First-principles data

[DFT-PBEsol] NbCoSi [P4/nmm], In substituting for Si, 1 in 8: density of states within about 0.4 eV of the Fermi level = 0.542 states/eV per atom
[HISS] hexagonal intermetallic InSn [P6̄m2, No. 187], Ga substitutional on In (Ga_{In}), substituted fraction x = 1/18 (remark: doubtful): density of states within about 0.4 eV of the Fermi level = 0.411 states/eV per atom
[DFT (LDA)] tetragonal intermetallic U₂Rh₂In [P4/mbm, No. 127], Pt substitutional on Rh (Pt_{Rh}), Pt doping level: 25%: density of states within about 0.4 eV of the Fermi level = 2.504 states/eV per atom, spin polarisation near the Fermi level = 34.43 %, net spin moment of the cell = 3.279 μB, largest spin moment on one atom = 0.952 μB
[v2-sregTM] hexagonal intermetallic Ba₅Ga₂Al₃Sn [P6̄m2, No. 187], neutral Sn monovacancy (V_{Sn}), 44-atom host supercell (remark: doubtful): density of states within about 0.4 eV of the Fermi level = 0.416 states/eV per atom
[AM05] hexagonal intermetallic Ti₃Pd₂PtIn₃ [P6̄2m, No. 189]: density of states within about 0.4 eV of the Fermi level = 0.782 states/eV per atom, spin polarisation near the Fermi level = 1.72 %, largest spin moment on one atom = 0.164 μB
[DFT-HSE06] Mg4In3 [P63/m], Cu substituting for Mg (next to 9 In and 3 Mg), 1 in 16: density of states within about 0.4 eV of the Fermi level = 0.350 states/eV per atom
[DFT-HSE06] delafossite PdCoO₂, Bi substitutional on Co (Bi_{Co}), Bi doping level: 25%: density of states within about 0.4 eV of the Fermi level = 0.223 states/eV per atom
[DFT-r2SCAN] Au3CuSn4 [P-3m1], neutral Au vacancy (site 3 of 4), 48-atom cell: density of states within about 0.4 eV of the Fermi level = 0.347 states/eV per atom
[rev-vdW-DF2] MgSc4C2S [P-6m2], neutral Sc vacancy (6-fold site), 32-atom cell: density of states within about 0.4 eV of the Fermi level = 0.386 states/eV per atom
[PBEsol+D3(BJ)] rhombohedral intermetallic Cu₄Al₃ [R3̄, No. 148], Zn substitutional on Cu (Zn_{Cu}) (next to 7 Al and 7 Cu), Zn doping level: 6.25%: density of states within about 0.4 eV of the Fermi level = 0.223 states/eV per atom
[r2SCAN+SOC] monoclinic intermetallic PtCu₅ [Cm, No. 8], neutral Cu monovacancy (V_{Cu}) (site 3 of 5), 36-atom host supercell: density of states within about 0.4 eV of the Fermi level = 0.382 states/eV per atom
[SOGGA11] tetragonal intermetallic ZnLaSn [I4/mmm, No. 139] (remark: doubtful): density of states within about 0.4 eV of the Fermi level = 0.515 states/eV per atom